First-principles data

Task: estimate the rev-vdW-DF2 result for the reaction Ru(cyclo[CCHCHCHCHCH])* → Ru* + cyclo[CCHCHCHCHCH]* on Ru(0001).
Answer: Ru-C distance in the transition state (breaking bond) 2.73 Å, magnitude of the transition state's imaginary frequency (rigid slab) 62 cm-1, net Bader charge on the adsorbate in the transition state -0.57 e and zero-point correction to the forward barrier -0.04 eV